Computed values

* PdPtNi2V2 (space group Pmm2), ε_biax = -0.5% in the (100) plane: CHGNet 0.3.0 (machine-learned potential) volume per atom 13.1 Å3/atom
* AlCuSeTe (space group Cc): SG4 formation enthalpy -0.39 eV atom⁻¹
* TiSi3C4 (space group Pmm2): SevenNet-l3i5 (machine-learned potential) volume per atom 11.0 Å3/atom
* CuTiZr4 (space group P4/mmm): r2SCAN+SOC volume per atom 20.3 Å3/atom
* Zn2Sn2AsBiSb2 (space group C2): r2SCAN+D3(BJ)+SOC density of states within about 0.4 eV of the Fermi energy 0.050 states/eV per atom, E_mix (ref. Zn2Sn2AsSb3 and Zn2Sn2AsBi3, both C2) -1.380 meV/atom
* SnAg2GeAs2 (space group P1): HSE12 calculated energy band gap 0.00 eV
* V4Ta2C3 (space group P3m1): SevenNet-0 (machine-learned potential) elastic tensor component C44 56.47 GPa, Poisson's ratio (Hill) 0.329, longitudinal sound speed in the polycrystalline material 5.455 km/s, isotropic aggregate V_S 2.755 km/s, Debye temperature derived from elastic moduli 398.3 K
* TiSe2 (space group Fd-3m): PBEsol (remark: without LO-TO splitting) highest-frequency Γ mode without LO–TO splitting 304 cm⁻¹
* Mo2CSi (space group Imm2): HSE06 volume per atom 11.7 Å3/atom
* HgPt2Fe (space group P4/mmm): r²SCAN lowest Γ-point phonon frequency excluding acoustic modes (imaginary reported as negative) 52.05 cm⁻¹
* Bi2STeF2 (space group P3m1): PET-MAD-S 1.6+D3(BJ) (machine-learned potential) (remark: without LO-TO splitting) highest-frequency Γ mode without LO–TO splitting 272 cm⁻¹
* NbAsP (space group C2/m), [001]–[010] shear strain: +2.4%: PBEsol lowest Γ-point phonon frequency excluding acoustic modes (imaginary reported as negative) 140.5 cm⁻¹